Simulation summary

Cd4Ge3Sr (P4/mmm) by optB88-vdW -> density of states within about 0.2 eV of the Fermi level 0.218 states/eV per atom
Cs2I6LiY (Fm-3m), +2% uniaxial strain along [110], other dimensions held by MS-PBEl -> energy relative to the unstrained cell 1.185 meV/atom, uniaxial stress, positive in tension 0.361 GPa
Al2Ba2InS8V (P-42m) by PET-OMat-S (machine-learned potential) -> formation energy -1.3 eV per atom
ordered Mg0.5Hg0.5GeP2 (I-4), +2.4% uniaxial strain along [001] by WC -> hole mass (harmonic mean over directions) 0.195 m_e
Ag2AuMg3 (P4/mmm) by DFT-r2SCAN -> density of states within about 0.2 eV of the Fermi level 0.278 states/eV per atom
CsErO2 (R-3m) by MACE-MPA-0 (machine-learned potential) -> elastic constant C44 28.98 GPa, Poisson's ratio (Hill average) 0.258, longitudinal speed of sound in a polycrystal 4.362 km/s, transverse speed of sound in a polycrystal 2.491 km/s, elastic Debye temperature 311.6 K
CsLaZnF6 (P312) by DFT-PBEsol (remark: without LO-TO splitting) -> highest zone-center phonon 431 cm⁻¹
C7Si4Ti3 (R3m), at 3 GPa by DFT-PBEsol -> volume 11 Å³ per atom
Cl2Po (Fm-3m) by RPA@r2SCAN -> formation energy 0.0 eV per atom
AlCuNiPt (Pmmm) by DFT (LDA) -> density of states within about 0.2 eV of the Fermi level 0.245 states/eV per atom, mean Fermi velocity 4.761 10⁵ m/s
Nb8CuNi3Ga12 (R-3m) by PET-OMat-S (machine-learned potential) -> bulk modulus 155 GPa
CoCuAl (P3m1) by PBEsol+DMFT -> largest lasting moment of a d shell in the paramagnet 1.074 μB, largest instantaneous moment of a d shell 1.696 μB, mass enhancement of the quasiparticles 2.415
Mg3Pt2Ga4 (C2/m) by PET-OMat-S (machine-learned potential) -> lowest optical phonon at the zone centre (negative if imaginary) 62.29 cm⁻¹
F6Rb3Sb (R3) by mBJ -> electron effective mass 4.98 electron masses
Al2Co2Ti (R3m) by PET-OMat-S (machine-learned potential) -> lowest optical phonon at the zone centre (negative if imaginary) 67.81 cm⁻¹
LaLiSSrTe2 (Cmcm) by DFT-HSE06 -> calculated smallest direct gap 2.049 eV
Pd7Pt5 (Cm) by SevenNet-0 (machine-learned potential) -> shear modulus (Hill average) 49.99 GPa, Young's modulus (Hill average) 137.8 GPa, Poisson's ratio (Hill average) 0.378, longitudinal speed of sound in a polycrystal 4.083 km/s, transverse speed of sound in a polycrystal 1.806 km/s, elastic Debye temperature 243.2 K
ZrW2SeS5 (Cm) by r2SCAN+rVV10 -> volume 20 Å³ per atom
Mo4NiTa (P3m1) by DFT-PBEsol -> formation energy 0.3 eV per atom
GeSiC (Ima2) by DFT (LDA) -> volume 13 Å³ per atom
Ba6N6ORe2 (R-3), -1.6% biaxial strain in the (0001) plane by DFT-PBEsol -> calculated band gap 0.0 eV
FePt2Ga (I4/mmm) by DFT (LDA) -> formation energy -0.4 eV per atom
NiO6Sb2 (Cmmm) by SevenNet-0 (machine-learned potential) -> shear modulus (Hill average) 72.51 GPa, Young's modulus (Hill average) 188.0 GPa, Poisson's ratio (Hill average) 0.296, longitudinal speed of sound in a polycrystal 6.328 km/s, transverse speed of sound in a polycrystal 3.404 km/s, elastic Debye temperature 497.9 K
ordered In0.8Ga0.2P0.6As0.4 (Imm2), -1% biaxial strain in the (001) plane by DFT-PBEsol (remark: doubtful: the gap is so narrow that the bands may be crossed or inverted) -> calculated smallest direct gap 0.148 eV